{"formula": "beta-Cr₂N", "sg": "P-31m", "case": "(10-10) facet, 12.3 Å film", "xc": "r2SCAN", "density of states within about 0.2 eV of the Fermi level [states/eV per atom]": 0.870}
{"formula": "tetragonal intermetallic Nb₅Pd₄Au", "sg": "P4/mmm", "case": "(101) facet, 11.1 Å film", "xc": "r2SCAN+D3(BJ)", "density of states within about 0.2 eV of the Fermi level [states/eV per atom]": 0.900}
{"formula": "orthorhombic intermetallic InBi", "sg": "Pmmn", "xc": "r2SCAN-L", "density of states within about 0.2 eV of the Fermi level [states/eV per atom]": 0.460, "mean Fermi velocity [10⁵ m/s]": 10.26}
{"formula": "intermetallic Rh₅Al", "case": "thin (101)-oriented layer, about 11 Å thick ({331} on the underlying cubic axes)", "xc": "HSE06", "density of states within about 0.2 eV of the Fermi level [states/eV per atom]": 0.757}
{"formula": "BaIrRhCu", "sg": "R3m", "case": "(11-20) surface, 8.7 Å film", "xc": "BEEF-vdW", "density of states within about 0.2 eV of the Fermi level [states/eV per atom]": 1.073, "largest spin moment on one atom [μB]": 0.000}
{"formula": "tetragonal intermetallic MnCo₄Al₅", "sg": "P4/mmm", "case": "(110) facet, 8.0 Å film", "xc": "PBEsol", "density of states within about 0.2 eV of the Fermi level [states/eV per atom]": 0.677, "spin polarisation near the Fermi level [%]": -5.53, "largest spin moment on one atom [μB]": 2.825}
{"formula": "monoclinic intermetallic Sr₂Pt₂In", "sg": "C2/c", "case": "(010) facet, 5.9 Å film", "xc": "GAM", "density of states within about 0.2 eV of the Fermi level [states/eV per atom]": 0.587}
{"formula": "monoclinic Ti₃Ta₂C₄ (titanium tantalum carbide)", "sg": "C2/m", "case": "(001) facet, 6.5 Å film", "xc": "r2SCAN", "density of states within about 0.2 eV of the Fermi level [states/eV per atom]": 0.668}